First-principles data

PtNi3Ge2Si2 (Pm) by DFT-r2SCAN => E_form -0.42 eV atom⁻¹
Sn2Ta (No. 70) by DFT-PBEsol => bulk modulus K 115 GPa